DFT results

GeSb2Te4, 2D sheet by optB86b-vdW (remark: doubtful) -> electron affinity (EA) 4.28 eV